When Ba4FeTa10O30 in Imm2 is calculated with hybrid DFT (HSE06), the max. abs. magnetic moment per Fe atom (within atomic spheres) is 3.53 μB. We ran hybrid DFT (HSE06) on infinite-layer LaNiO2 and found that its max. abs. magnetic moment per Ni atom (within atomic spheres) is 1.03 μB. We ran hybrid DFT (HSE06) on rhombohedral CsCrF6 in R-3m, no. 166 and found that its max. abs. magnetic moment per Cr atom (within atomic spheres) is 0.85 μB. When monoclinic Li4NiNbO6 in C2, no. 5 is calculated with hybrid DFT (HSE06), the max. abs. magnetic moment per Ni atom (within atomic spheres) is 0.89 μB. When triclinic CuUF6 in P-1, no. 2 is calculated with hybrid DFT (HSE06), the max. abs. magnetic moment per U atom (within atomic spheres) is 1.61 μB and the max. abs. magnetic moment per Cu atom (within atomic spheres) is 0.83 μB. We ran hybrid DFT (HSE06) on rhombohedral Ac2NiCoO6 in R-3, no. 148 and found that its max. abs. magnetic moment per Ni atom (within atomic spheres) is 1.58 μB and its max. abs. magnetic moment per Co atom (within atomic spheres) is 1.43 μB. When orthorhombic Li2FeGeO4 in Pmn2_1, no. 31 is calculated with hybrid DFT (HSE06), the max. abs. magnetic moment per Fe atom (within atomic spheres) is 3.33 μB. When monoclinic Ac2NiRhO6 in P2_1/c, no. 14 is calculated with hybrid DFT (HSE06), the max. abs. magnetic moment per Ni atom (within atomic spheres) is 1.68 μB and the max. abs. magnetic moment per Rh atom (within atomic spheres) is 0.57 μB. We ran hybrid DFT (HSE06) on tetragonal CsCu2F4 in I4_1/a, no. 88 and found that its max. abs. magnetic moment per Cu atom (within atomic spheres) is 0.42 μB. When monoclinic Rb2HgAuCl6 in C2/m, no. 12 is calculated with hybrid DFT (HSE06), the max. abs. magnetic moment per Au atom (within atomic spheres) is 0.44 μB and the max. abs. magnetic moment per Cl atom (within atomic spheres) is 0.10 μB. We ran hybrid DFT (HSE06) on trigonal Na2Ni(SeO3)2 in P-3, no. 147 and found that its max. abs. magnetic moment per Ni atom (within atomic spheres) is 1.74 μB. When orthorhombic lithium rhodate(IV) in Fddd, no. 70 is calculated with hybrid DFT (HSE06), the max. abs. magnetic moment per Rh atom (within atomic spheres) is 0.60 μB and the max. abs. magnetic moment per O atom (within atomic spheres) is 0.13 μB. When monoclinic K2UBr2Cl4 in C2/m, no. 12 is calculated with hybrid DFT (HSE06), the max. abs. magnetic moment per U atom (within atomic spheres) is 1.87 μB. When RbBa(CO3)2 in C2/c is calculated with hybrid DFT (HSE06), the max. abs. magnetic moment per O atom (within atomic spheres) is 0.12 μB. When tetragonal Cu6NbO8 in I422, no. 97 is calculated with hybrid DFT (HSE06), the max. abs. magnetic moment per Cu atom (within atomic spheres) is 0.69 μB and the max. abs. magnetic moment per Nb atom (within atomic spheres) is 0.55 μB. When monoclinic Fr2Cu3FeF12 in C2/m, no. 12 is calculated with hybrid DFT (HSE06), the max. abs. magnetic moment per Fe atom (within atomic spheres) is 4.07 μB, the max. abs. magnetic moment per Cu atom (within atomic spheres) is 1.07 μB and the max. abs. magnetic moment per F atom (within atomic spheres) is 0.13 μB. When triclinic RbPdH2F8 in P-1, no. 2 is calculated with hybrid DFT (HSE06), the max. abs. magnetic moment per Pd atom (within atomic spheres) is 0.42 μB and the max. abs. magnetic moment per F atom (within atomic spheres) is 0.16 μB. When Ba5Mn5O14 in Ama2 is calculated with hybrid DFT (HSE06), the max. abs. magnetic moment per Mn atom (within atomic spheres) is 3.18 μB. When monoclinic Na3Ca2MoO6 in C2/m, no. 12 is calculated with hybrid DFT (HSE06), the max. abs. magnetic moment per Mo atom (within atomic spheres) is 0.52 μB. When monoclinic Na2TiO2F in C2/m, no. 12 is calculated with hybrid DFT (HSE06), the max. abs. magnetic moment per Ti atom (within atomic spheres) is 0.69 μB. When triclinic Ca2MnVO6 in P-1, no. 2 is calculated with hybrid DFT (HSE06), the max. abs. magnetic moment per Mn atom (within atomic spheres) is 3.27 μB. When triclinic Na2LaHgF8 in P-1, no. 2 is calculated with hybrid DFT (HSE06), the max. abs. magnetic moment per Hg atom (within atomic spheres) is 0.35 μB and the max. abs. magnetic moment per F atom (within atomic spheres) is 0.18 μB. When SrFe2O4 in P21/m is calculated with hybrid DFT (HSE06), the max. abs. magnetic moment per Fe atom (within atomic spheres) is 4.00 μB and the max. abs. magnetic moment per O atom (within atomic spheres) is 0.25 μB. When monoclinic Cs2Rb2PtO4 in C2/m, no. 12 is calculated with hybrid DFT (HSE06), the max. abs. magnetic moment per Pt atom (within atomic spheres) is 0.71 μB and the max. abs. magnetic moment per O atom (within atomic spheres) is 0.36 μB. When monoclinic Ca2ZrWO6 in P2_1/c, no. 14 is calculated with hybrid DFT (HSE06), the max. abs. magnetic moment per W atom (within atomic spheres) is 0.88 μB. When RbLaMnWO6 in P21 is calculated with hybrid DFT (HSE06), the max. abs. magnetic moment per Mn atom (within atomic spheres) is 4.21 μB. When orthorhombic NiInZrSe3 in Cmcm, no. 63 is calculated with hybrid DFT (HSE06), the max. abs. magnetic moment per Ni atom (within atomic spheres) is 0.91 μB. When orthorhombic Tl2CdFeF6 in Immm, no. 71 is calculated with hybrid DFT (HSE06), the max. abs. magnetic moment per Fe atom (within atomic spheres) is 3.49 μB. We ran hybrid DFT (HSE06) on trigonal Ac3CuMn2O9 in P-3m1, no. 164 and found that its max. abs. magnetic moment per Mn atom (within atomic spheres) is 3.03 μB and its max. abs. magnetic moment per Cu atom (within atomic spheres) is 0.59 μB. We ran hybrid DFT (HSE06) on monoclinic KAgRu2O8 in C2/m, no. 12 and found that its max. abs. magnetic moment per Ru atom (within atomic spheres) is 0.38 μB and its max. abs. magnetic moment per O atom (within atomic spheres) is 0.14 μB. When triclinic Ba5V5O14 in P1, no. 1 is calculated with hybrid DFT (HSE06), the max. abs. magnetic moment per V atom (within atomic spheres) is 1.46 μB. We ran hybrid DFT (HSE06) on orthorhombic MnIn2F5 in Pbcn, no. 60 and found that its max. abs. magnetic moment per Mn atom (within atomic spheres) is 4.27 μB.